* 4H-SiC [P63mc], palladium replacing silicon, 4H polytype, charge -1, spin 3/2, on the hexagonal site of Si, about C3v symmetry, nucleus: Pd with 4 C at 2.08 to 2.09 Å, part of the defect and with the most spin: DFT-HSE06 (remark: transition-metal guests' couplings missed their lab check; the orbital term is left out, and may be large) axial ¹⁰⁵Pd hyperfine coupling b (A∥ = a + 2b) 0.50 MHz
* m-HfO2, palladium replacing hafnium, charge +1, spin 1/2, about C1 symmetry, nucleus: Pd with 6 O at 1.94 to 2.11 Å, part of the defect, 2.01 Å from the atom with the most spin: DD-PBE0 on HSE06 geometries (remark: transition-metal guests' couplings missed their lab check; the orbital term is left out, and may be large) axial ¹⁰⁵Pd hyperfine coupling b (A∥ = a + 2b) 4.05 MHz